DFT results

tetragonal NiCuAl2 (space group P4/mmm, No. 123), under uniaxial strain of +3% in the [001] direction / PET-OMat-S (machine-learned potential) / lowest optical phonon at the zone centre (negative if imaginary): 141.2 cm⁻¹